AgCuAl6 (P4/mmm) | PET-OMAD-S (machine-learned potential) | E_f: 0.00 eV/atom
ordered AsGa0.5Al0.5N2 (P3m1) | r2SCAN | E_f: -0.03 eV/atom